DFT results

## PbI2/BiOI heterobilayer
r2SCAN+rVV10 with HSE06 band edges results
electron barrier from the lower sheet into the upper: 0.503 eV

## MgAl2S4/PtSe2 heterobilayer
r2SCAN+rVV10 with HSE06 band edges results
electron barrier from the lower sheet into the upper: 1.13 eV

## MoTe2/In2Se3-up heterobilayer
r2SCAN+rVV10 with HSE06 band edges results
remark: unreliable, as it has next to no gap
electron barrier from the lower sheet into the upper: 1.15 eV

## WSe2/WSSe heterobilayer
r2SCAN+rVV10 with HSE06 band edges results
electron barrier from the lower sheet into the upper: -0.195 eV

## TeO2/HfS2 heterobilayer
r2SCAN+rVV10 with HSE06 band edges results
electron barrier from the lower sheet into the upper: 1.91 eV

## Mo0.75W0.25Te2/PtSe2 heterobilayer
r2SCAN+rVV10 with HSE06 band edges results
electron barrier from the lower sheet into the upper: 0.289 eV

## MoSSe/PtSe2 heterobilayer
r2SCAN+rVV10 with HSE06 band edges results
electron barrier from the lower sheet into the upper: 0.409 eV

## HfSeS/Mo0.25W0.75Se2 heterobilayer
r2SCAN+rVV10 with HSE06 band edges results
electron barrier from the lower sheet into the upper: -1.10 eV

## MoSi2N4 on PbFI
r2SCAN+rVV10 with HSE06 band edges results
electron barrier from the lower sheet into the upper: 0.611 eV

## SnSe2/BiOBr heterobilayer
r2SCAN+rVV10 with HSE06 band edges results
electron barrier from the lower sheet into the upper: -0.193 eV

## BN on GeH
r2SCAN+rVV10 with HSE06 band edges results
electron barrier from the lower sheet into the upper: 2.13 eV

## HfSe3/In2Se3-tet heterobilayer
r2SCAN+rVV10 with HSE06 band edges results
electron barrier from the lower sheet into the upper: -0.636 eV

## MoS2 on WSe2
r2SCAN+rVV10 with HSE06 band edges results
electron barrier from the lower sheet into the upper: -0.633 eV

## PdSe2/WSe2 heterobilayer
r2SCAN+rVV10 with HSE06 band edges results
electron barrier from the lower sheet into the upper: -0.154 eV

## HfNBr/PtSe2 heterobilayer
r2SCAN+rVV10 with HSE06 band edges results
electron barrier from the lower sheet into the upper: 0.0681 eV

## GaS/Bi2Te3 heterobilayer
r2SCAN+rVV10 with HSE06 band edges results
electron barrier from the lower sheet into the upper: 1.47 eV